Calculated properties

amorphous In-Ga-Zn oxide (In:Ga:Zn = 5:1:3), In atom (bonded to 6 O; 2.60 Å from the defect) at interstitial H (charge +1; as a hydroxyl; nearest metals In at 2.3 Å, In at 2.5 Å, In at 2.6 Å, Ga at 2.6 Å and In at 3.2 Å) / LAK on r2SCAN geometries (remark: such values missed their lab check, which had only other elements; a learned potential made the glass; the sign means little, as η is near 1) / C_Q (e²qQ/h) of ¹¹⁵In 107 MHz
low-density amorphous InGaZnO4 (5.53 g/cm³), In atom (bonded to 5 O and 1 H; to 6 O without the defect; 1.95 Å from the defect) at an O vacancy holding two H (charge +2; as one H on metal and a hydroxyl; the missing O was bonded to 2 In and 1 Zn; nearest metals In at 2.1 Å, In at 2.1 Å, Zn at 2.6 Å, Zn at 3.6 Å and Zn at 3.6 Å) / HSE06 on r2SCAN geometries (remark: such values missed their lab check, which had only other elements; a learned potential made the glass) / C_Q (e²qQ/h) of ¹¹⁵In -115 MHz
a-In-Ga-O (cation ratio In:Ga = 3:1), In atom (bonded to 7 O; to 6 O without the defect; 2.66 Å from the defect) at interstitial H (charge +1; as a hydroxyl; nearest metals In at 2.6 Å, In at 2.7 Å, In at 2.8 Å, Ga at 2.9 Å and In at 3.5 Å) / HSE06 on r2SCAN geometries (remark: such values missed their lab check, which had only other elements; a learned potential made the glass) / C_Q (e²qQ/h) of ¹¹⁵In 251 MHz
amorphous In2O3 (a-In2O3), In atom (bonded to 4 O; 3.98 Å from the defect) at an O vacancy holding two H (charge 0; as two H on metals; the missing O was bonded to 4 In; nearest metals In at 2.0 Å, In at 2.2 Å, In at 2.3 Å, In at 2.6 Å and In at 3.7 Å) / LAK on r2SCAN geometries (remark: such values missed their lab check, which had only other elements; a learned potential made the glass; the sign means little, as η is near 1) / C_Q (e²qQ/h) of ¹¹⁵In 89 MHz
non-crystalline In–Ga–Zn oxide with [In]:[Ga]:[Zn] = 3:1:2, In atom (bonded to 5 O; 3.61 Å from the defect) at an O vacancy holding one H (charge +1; as H on metal; the missing O was bonded to 3 In and 1 Zn; nearest metals Zn at 2.0 Å, In at 2.2 Å, In at 2.5 Å, In at 2.5 Å and In at 3.6 Å) / r²SCAN (remark: such values missed their lab check, which had only other elements; a learned potential made the glass) / C_Q (e²qQ/h) of ¹¹⁵In -402 MHz / EFG tensor asymmetry 0.71
a-In-Ga-O (cation ratio In:Ga = 1:1), In atom (bonded to 6 O at 2.00 to 2.40 Å), defect-free, melt-quenched sample 4 / r2SCAN with semicore states (remark: such values missed their lab check, which had only other elements; a learned potential made the glass) / C_Q (e²qQ/h) of ¹¹⁵In -395 MHz
non-crystalline In–Ga–Zn oxide with [In]:[Ga]:[Zn] = 2:1:2, In atom (bonded to 6 O; to 5 O without the defect; 3.41 Å from the defect) at interstitial H (charge +1; as a hydroxyl; nearest metals Ga at 2.3 Å, Ga at 2.5 Å, Zn at 2.7 Å, Ga at 3.3 Å and In at 3.3 Å) / r²SCAN (remark: such values missed their lab check, which had only other elements; a learned potential made the glass; includes a lasting rearrangement of the glass) / C_Q (e²qQ/h) of ¹¹⁵In -243 MHz / EFG tensor asymmetry 0.79
amorphous In-Ga-Zn oxide (In:Ga:Zn = 3:1:1), In atom (bonded to 6 O at 2.11 to 2.36 Å), defect-free, quenched sample 1 / r²SCAN (remark: such values missed their lab check, which had only other elements; a learned potential made the glass) / C_Q (e²qQ/h) of ¹¹⁵In 171 MHz / EFG tensor asymmetry 0.83
non-crystalline In–Ga–Zn oxide with [In]:[Ga]:[Zn] = 4:2:3, In atom (bonded to 6 O; 3.76 Å from the defect) at interstitial H (charge -1; as a hydroxyl; nearest metals In at 2.6 Å, In at 2.7 Å, In at 3.0 Å, Zn at 3.0 Å and In at 3.2 Å) / r²SCAN (remark: such values missed their lab check, which had only other elements; a learned potential made the glass; metals trap two of the electrons, and in HSE06 such forms are almost never as stable as charge +1) / C_Q (e²qQ/h) of ¹¹⁵In -207 MHz / EFG tensor asymmetry 0.68
non-crystalline In–Ga–Zn oxide with [In]:[Ga]:[Zn] = 2:1:1, In atom (bonded to 6 O at 2.10 to 2.47 Å), defect-free, melt-quenched sample 7 / HSE06 on r2SCAN geometries (remark: such values missed their lab check, which had only other elements; a learned potential made the glass) / C_Q (e²qQ/h) of ¹¹⁵In 281 MHz
non-crystalline In–Ga–Zn oxide with [In]:[Ga]:[Zn] = 10:1:1, In atom (bonded to 5 O at 2.04 to 2.33 Å), defect-free, melt-quenched sample 4 / r²SCAN (remark: such values missed their lab check, which had only other elements; a learned potential made the glass) / C_Q (e²qQ/h) of ¹¹⁵In 174 MHz / EFG tensor asymmetry 0.62
a-In-Zn-O (cation ratio In:Zn = 1:3), In atom (bonded to 5 O; 2.54 Å from the defect) at an O vacancy holding two H (charge +2; as one H on metal and a hydroxyl; the missing O was bonded to 3 In and 1 Zn; nearest metals Zn at 2.1 Å, In at 2.1 Å, In at 2.2 Å, In at 2.7 Å and Zn at 2.8 Å) / LAK on r2SCAN geometries (remark: such values missed their lab check, which had only other elements; a learned potential made the glass) / C_Q (e²qQ/h) of ¹¹⁵In 142 MHz
amorphous In-Ga-Zn oxide (In:Ga:Zn = 2:2:1), In atom (bonded to 5 O; 3.17 Å from the defect) at interstitial H (charge -1; as H on metal; nearest metals In at 1.7 Å, In at 3.1 Å, In at 3.2 Å, Ga at 3.4 Å and Ga at 3.5 Å) / LAK on r2SCAN geometries (remark: such values missed their lab check, which had only other elements; a learned potential made the glass; usually not the lowest form at this charge; includes a lasting rearrangement of the glass) / C_Q (e²qQ/h) of ¹¹⁵In -230 MHz
non-crystalline In–Ga–Zn oxide with [In]:[Ga]:[Zn] = 4:1:1, In atom (bonded to 5 O; 3.88 Å from the defect) at interstitial H (charge -1; as H on metal; nearest metals Zn at 1.7 Å, Ga at 1.7 Å, Zn at 2.3 Å, Zn at 2.7 Å and Ga at 3.1 Å) / LAK on r2SCAN geometries (remark: such values missed their lab check, which had only other elements; a learned potential made the glass; usually not the lowest form at this charge; the sign means little, as η is near 1) / C_Q (e²qQ/h) of ¹¹⁵In 48 MHz
non-crystalline In–Ga–Zn oxide with [In]:[Ga]:[Zn] = 1:1:2, In atom (bonded to 5 O at 2.03 to 2.22 Å), defect-free, melt-quenched sample 3 / LAK on r2SCAN geometries (remark: such values missed their lab check, which had only other elements; a learned potential made the glass) / C_Q (e²qQ/h) of ¹¹⁵In 346 MHz
non-crystalline In–Ga–Zn oxide with [In]:[Ga]:[Zn] = 1:1:4, In atom (neighbours O at 2.04, 2.15, 2.16, 2.23 and 2.38 Å; nearest metal Zn at 3.08 Å; 2.85 Å from the defect) at interstitial H (charge +1; as a hydroxyl; nearest metals In at 2.5 Å, Zn at 2.5 Å, Zn at 2.5 Å, Zn at 2.7 Å and In at 2.8 Å) / LAK on r2SCAN geometries (remark: such values missed their lab check, which had only other elements; a learned potential made the glass; includes a lasting rearrangement of the glass) / C_Q (e²qQ/h) of ¹¹⁵In 358 MHz / EFG tensor asymmetry 0.48